DFT results

When NaSn2As2 in R-3m (+1.5% biaxial strain in the (0001) plane) is calculated with LAK, the mean density of states in a window of roughly ±0.2 eV centred on E<sub>F</sub> is 0.300 states/eV per atom.
When BaCaTi2O6 in P4mm (-3% biaxial strain in the (001) plane) is calculated with DFT (PBE), the direction-averaged hole mass m<sub>h</sub> (harmonic mean) is 1.521 m₀, the elastic strain energy is 8.266 meV per atom and the average of the two in-plane principal stresses (tension taken as positive) is -3.460 GPa.
We ran DFT-LDA on orthorhombic TaTiN<sub>2</sub> in Pmm2, No. 25 and found that its magnetic moment per atom is 0.00 Bohr magnetons per atom.
When trigonal ordered In<sub>0.5</sub>Al<sub>0.5</sub>Sb in P3m1, No. 156 is calculated with DFT (PBEsol), the C13 is 24.81 GPa, the C33 is 98.25 GPa, the C44 is 19.18 GPa, the Poisson's ratio from the Hill-averaged bulk and shear moduli is 0.285, the empirically estimated Vickers hardness is 3.623 GPa and the polycrystalline longitudinal sound velocity is 3.984 km/s.
We ran PET-OMat-S (machine-learned potential) on hexagonal HfCo<sub>6</sub>Ge<sub>6</sub> in P6/mmm, No. 191 (uniaxial strain ε = -2% along [11-20]) and found that its elastic strain energy is 4.153 meV per atom and its axial stress under uniaxial loading (tensile positive) is -5.183 GPa.
When tetragonal BaPbHf<sub>2</sub>O<sub>6</sub> in P4/mmm, No. 123 is calculated with DFT-LDA, the formation enthalpy is -3.34 eV per atom.
We ran DFT (PBEsol) on tetragonal ordered Ba<sub>0.5</sub>Sr<sub>0.5</sub>Bi<sub>3</sub> in P4/mmm, No. 123 (uniaxial strain ε = -2% along [100]) and found that its average volume per atom is 31.8 Å³ per atom.
When an ultrathin sheet of ordered SnSe<sub>0.5</sub>Te<sub>0.5</sub> (strained +3% along both in-plane axes) is calculated with DFT (PBE), the computed bandgap is 0.89 eV.
When rhombohedral ordered In<sub>0.2</sub>Ga<sub>0.8</sub>Sb in R3m, No. 160 (uniaxial strain ε = -1% along [0001]) is calculated with DFT (PBEsol), the lattice parameter along the a axis is 4.395 Å, the unit-cell edge length c is 53.13 Å, the mass per unit volume is 5.620 g/cm^3, the average nearest-neighbor distance is 2.651 Å, the minimum distance from Ga to its nearest neighbors is 2.630 Å and the longest Ga bond length in the first coordination shell is 2.669 Å.
When orthorhombic ZrGe<sub>3</sub>O<sub>8</sub> in C222, No. 21 is calculated with DFT (PBE), the electron effective mass is 0.38 m₀.
We ran PBE+D3(BJ) on trigonal TaSbCl in P3m1, No. 156 and found that its average volume per atom is 21.5 Å³ per atom.
When Tl2SnGeCl6 in Pm is calculated with AM05, the average volume per atom is 29.4 Å³ per atom.